When the reaction [C6H5O]* + HfCl4 → Cl* + [C6H5O]HfCl3 at a full inhibitor layer of phenol (bound by phenol + OH* → C6H5O* + H2O; 4.1 per nm²) on a-SiO2 with a surface OH coverage of 4.1 per nm² (1.45 nm² supercell) is calculated with ωB97M-V//r2SCAN+rVV10 (remark: not checked against measurements; one patch of a glass that a learned potential made; the slab has a lower form), the ΔE‡ relative to the separated reactants is 1.52 eV, the activation barrier from the adsorbed state is 2.16 eV, the reaction energy with the products still adsorbed, referenced to the separated reactants is 0.06 eV and the overall reaction energy, separated reactants to separated products is 0.79 eV. When the reaction [C6H6N]* + Ru(tmm)(CO)3 → [C6H6N]Ru(tmm)(CO)2* + CO (Ru(tmm)(CO)3 = tricarbonyl(trimethylenemethane)ruthenium) at a full inhibitor layer of aniline (bound by aniline → C6H6N* + H*; 1.7 per nm²), less one molecule per cell, on bare a-HfO2 (1.19 nm² supercell) is calculated with rev-vdW-DF2//r2SCAN+rVV10 (remark: not checked against measurements; one patch of a glass that a learned potential made; the reference layer relaxed to a lower form), the reaction energy with the products still adsorbed, referenced to the separated reactants is 0.13 eV and the overall reaction energy, separated reactants to separated products is 0.30 eV. When the reaction [C6H5O3P]H* + Ru(EtCp)2 → [C6H5O3P]Ru(EtCp)* + EtCpH (Ru(EtCp)2 = bis(ethylcyclopentadienyl)ruthenium) at a full inhibitor layer of phenylphosphonic acid (bound by PhPO3H2 → PC6H6O3* + ½ H2; 1.9 per nm²) on bare Ru(0001) (1.57 nm² cell, gas at 10 Pa) is calculated with transition-state theory on optB88-vdW//r2SCAN+rVV10 (remark: not checked against measurements; with estimated vibrations), the activation energy from the local Arrhenius slope for gaseous product desorption at 250 °C is 2.11 eV and the log10(k_des/s⁻¹) of the gaseous product at 250 °C is -1.6. When the reaction Ru(chd)(CO)3 → C9H7O3Ru* + H* (by C-H scission, on the surface's metal atoms; Ru(chd)(CO)3 = tricarbonyl(1,3-cyclohexadiene)ruthenium) at a full inhibitor layer of ethanol (bound by EtOH → C2H5O* + ½ H2; 6.7 per nm²) on clean TiN(100) (1.78 nm² supercell, gas pressure 10 Pa) is calculated with transition-state theory on optB88-vdW//r2SCAN+rVV10 (remark: not checked against measurements; from a constrained structure, not a true saddle; with estimated vibrations), the log10 of the reaction probability at 250 °C is -35.1. We ran transition-state theory on optB88-vdW//r2SCAN+rVV10 on the reaction HfCl4 → HfCl3* + Cl* at a full inhibitor layer of butylamine (bound by BuNH2 → C4H10N* + ½ H2; 6.1 per nm²) on clean copper (111) surface (1.48 nm² supercell, gas pressure 10 Pa) (remark: not checked against measurements; an inhibitor lifts off the surface, over an unknown barrier; from a constrained structure, not a true saddle; includes a rearrangement of the surface; the inhibitors move aside, over an unknown barrier; the top may be a constrained point on the way into the layer; with estimated vibrations) and found that its Arrhenius Ea of the reaction from the adsorbed state at 250 °C is 0.98 eV, its lg(k/s⁻¹) for the reaction starting from the adsorbed state, 250 °C is 2.6 and its log10 of the reaction probability at 250 °C is -11.0. When tris(tert-butoxy)(hydroxy)silane adsorbed on a full inhibitor layer of (dimethylamino)trimethylsilane (bound by SiMe3(NMe2) → SiC5H14N* + ½ H2; 2.0 per nm²) on clean tungsten (110) surface (1.48 nm² supercell) is calculated with transition-state theory on optB88-vdW//r2SCAN+rVV10 (remark: not checked against measurements; with estimated vibrations), the Arrhenius Ea for molecular desorption at 250 °C is 1.01 eV, the log10[k_des,mol (s⁻¹)] at 150 °C is 7.6, the log10[k_des,mol (s⁻¹)] at 250 °C is 9.9 and the log10[k_des,mol (s⁻¹)] at 350 °C is 11.5.